Calculated properties

Within DFT (PBEsol), monoclinic ScGaAl₄N₆ (#8) (remark: doubtful) is found to have an orientationally averaged effective hole mass (harmonic average) of 0.828 m_0.
Within PET-MAD-S 1.6 (machine-learned potential), trigonal ScTaP₂ (#164) (remark: without LO-TO splitting) is found to have a highest optical phonon frequency at Γ of 435 cm-1.
Within DFT (PBE), hexagonal Sn₃As₄ (#176) is found to have a mass density of 4.621 g/cc, an average nearest-neighbor distance ⟨d_NN⟩ of 2.675 Å, a lattice parameter a of 11.21 Å, a unit cell dimension c of 4.330 Å and an average As-site bond length (3 nearest neighbors) of 2.689 Å.
Within DFT (PBEsol), cubic Sn₄GeC₃ (#215) is found to have an enthalpy of formation of 0.8 eV per atom.
Within GFN1-xTB (tight binding), Ga5AlP6 (P3m1) (-1% uniaxial strain along [1-100]) is found to have a strain energy E_s of 0.724 meV atom⁻¹ and a uniaxial stress (tension positive) of -1.048 GPa.
Within DFT (PBEsol), tetragonal ordered Ba₀.₅Ca₀.₅PbO₃ (#123) is found to have a volume of 16 Å3/atom.
tetragonal ordered Ge₀.₁Si₀.₉ (#119) was studied in MACE-MPA-0 (machine-learned potential), where its volume equals 21 Å3/atom.
Within DFT-LDA, 4H-SnS2 (P63mc) is found to have a volume of 22 Å3/atom.
hexagonal Eu₄Ag₃InAs₄ (#187) (pressurized to 1 GPa) was studied in DFT-LDA, where its lattice parameter a equals 4.457 Å, its unit cell dimension c equals 15.16 Å, its mass density equals 8.568 g/cc, its average nearest-neighbor distance ⟨d_NN⟩ equals 2.761 Å, its smallest first-neighbour distance of arsenic equals 2.573 Å and its maximum first-shell bond length around arsenic equals 2.576 Å.
Within DFT-LDA, monoclinic PdNi₃Si₄ (#6) is found to have an electronic DOS in a window of about ±0.2 eV centered on the Fermi energy of 0.307 states/eV per atom.
Sc3GaN4 (P4/mmm) was studied in HSE06 hybrid DFT, where its calculated band gap equals 1.2 eV.
orthorhombic Pd₃Nb₂Te₈ (#55) was studied in PBE0@PBE (remark: doubtful: the step to a band edge, which was taken from another method's bands, may not hold here), where its calculated lowest direct band-gap energy E_dir equals 1.305 eV.
cubic Ba₂InReO₆ (#225) was studied in DFT (PBE), where its electronic DOS in a window of about ±0.2 eV centered on the Fermi energy equals 0.415 states/eV per atom and its spin polarization near the Fermi level equals 99.99 %.
orthorhombic CaCuOS (#47) (pressurized to 20 GPa) was studied in DFT (PBE), where its maximum first-shell bond length around calcium equals 2.630 Å and its (V − V_0)/V_0 equals -18.42 %.
Within DFT (PBE), FeCo2NiB2 (Fmm2) (-2% biaxial strain in the (100) plane) is found to have an electronic DOS in a window of about ±0.2 eV centered on the Fermi energy of 0.953 states/eV per atom, a spin polarization near the Fermi level of -48.09 % and a largest on-site spin moment of 1.808 μB.
tetragonal Ga₂AlPAs₂ (#119) was studied in PBE+D4, where its elastic tensor component C44 equals -7.22 GPa.